Within r²SCAN ΔSCF, a Zr atom (bonded to 8 O at 2.01 to 2.54 Å; 2.7 Å into the orthorhombic Hf0.5Zr0.5O2 from the electrode's outer plane that the polarization points away from) in a stack of TiN(111)/o-Hf0.5Zr0.5O2/TiN(111) heterostructure with extra O at an areal density of 5.6 nm⁻² (remark: atoms' shifts narrowly missed their lab check; one small model of the interface; the oxide has a head-to-head domain wall; a final state screened by an electron from the metal, up to 1 eV under the poorly screened one; the oxide's binding energies are probably too high) is found to have a Zr 3d BE shift vs. ZrF4(g) (solid from E_F, gas from E_vac) of -9.48 eV.
Within PBEsol ΔSCF on r²SCAN geometries, a Zr atom (bonded to 7 O at 2.05 to 2.29 Å; 3.6 Å into the amorphous ZrO2 from the electrode's outer plane) in a stack of TiN(001)/a-ZrO2/TiN(001) MIM structure with 5.2 added oxygen atoms per nm² (remark: atoms' shifts narrowly missed their lab check; one small model of the interface; the oxide's binding energies are probably too high) is found to have a Zr 3d BE shift vs. ZrF4(g) (solid from E_F, gas from E_vac) of -9.33 eV.
Within PBEsol ΔSCF on r²SCAN geometries, a Zr atom (bonded to 5 O at 1.90 to 2.10 Å; 3.5 Å into the orthorhombic Hf0.5Zr0.5O2 from the electrode's outer plane that the polarization points away from) in a stack of slab of orthorhombic Hf0.5Zr0.5O2 between the (001) faces of two tungsten electrodes (remark: atoms' shifts narrowly missed their lab check; one small model of the interface; a final state screened by an electron from the metal, up to 1 eV under the poorly screened one; the oxide's binding energies are probably too high) is found to have a Zr 3d BE shift vs. ZrF4(g) (solid from E_F, gas from E_vac) of -9.33 eV.
Within PBEsol ΔSCF on HSE06 geometries, the mean line of the regular Zr atoms inside the amorphous ZrO2 in a stack of ZrO2/SiO2 gate stack on Si(001) (remark: one small model of the interface) is found to have a difference of the Zr 3d binding energy from that of gaseous ZrF4 (the solid's counted from the valence band maximum of Si, and the gas's from the vacuum level) of -8.33 eV.